Simulation summary

Formula; System; Theory; Remark; Quadrupole coupling C_Q of ¹⁷O [MHz]
amorphous phase of InGaZnO4 (3 K/ps quench); "O atom (bonded to 2 In, 1 Ga and 1 Zn; 3.83 Å from the defect) at interstitial H (charge +1; as a hydroxyl; nearest metals In at 2.6 Å, Zn at 2.6 Å, In at 2.6 Å, Ga at 2.7 Å and Zn at 2.9 Å)"; HSE06 on r²SCAN geometries; "such values missed their lab check; a learned potential made the glass; includes a lasting rearrangement of the glass"; -2.52
amorphous In-Ga-Zn oxide (In:Ga:Zn = 2:2:1); O atom (bonded to 3 Ga at 1.85 to 2.07 Å), defect-free, quenched sample 3; HSE06 on r²SCAN geometries; "such values missed their lab check; a learned potential made the glass"; 5.52